DFT results

According to r2SCAN meta-GGA, V2NbCN2 (Imm2) has a volume per atom of 10.3 Å³ per atom.
According to r2SCAN+D3(BJ), In4Se3S (R3m) (at 0.5 GPa) has a volume per atom of 28.2 Å³ per atom.
At the GW (G0W0 from r2SCAN) level, Ba3Ti2O7 (I4/mmm) shows a calculated bandgap of 3.59 eV.
At the MACE-MPA-0 (machine-learned potential) level, MgCdZnO3 (P3m1) (+1.5% axial strain in the [1-100] direction) shows a volume per atom of 13.8 Å³ per atom.